Computed values

According to r2SCAN meta-GGA, monoclinic CuInSn4 (C2/c) has an average volume per atom of 24.8 Å³/atom.

At the r2SCAN+U+rVV10 level, triclinic Tl2LaMnBr8 (P-1) shows an average volume per atom of 32.2 Å³/atom.

At the r2SCAN meta-GGA level, tetragonal VNi4Pt3 (I4/mmm) shows an average volume per atom of 12.6 Å³/atom.

At the r2SCAN meta-GGA level, triclinic YZn2Ga3 (P-1) shows an average volume per atom of 18.5 Å³/atom.